Computed values

r2SCAN with spin–orbit coupling predicts that La3Cd2As6 (C2/m) (r2SCAN structure, axes b < c < a) has a mean Fermi velocity vF of 12.5 ×10⁵ m/s.